formula	space group	functional	result
Co(IO3)2	P21	r²SCAN	1D u_rms(Co) at 0 K 0.044 Å; 1D u_rms(I) at 0 K 0.035 Å; 1D u_rms(O) at 0 K 0.065 Å
orthorhombic palladium(IV) fluoride	Fdd2	r²SCAN	1D u_rms(Pd) at 0 K 0.035 Å; 1D u_rms(F) at 0 K 0.064 Å
monoclinic Cu2ZnGeTe3S	Cm	r2SCAN+rVV10	1D u_rms(Cu) at 0 K 0.052 Å; 1D u_rms(Zn) at 0 K 0.050 Å; 1D u_rms(Ge) at 0 K 0.042 Å; 1D u_rms(Te) at 0 K 0.039 Å; 1D u_rms(S) at 0 K 0.051 Å
monoclinic AgAsO2	C2	r²SCAN	1D u_rms(Ag) at 0 K 0.049 Å; 1D u_rms(As) at 0 K 0.041 Å; 1D u_rms(O) at 0 K 0.064 Å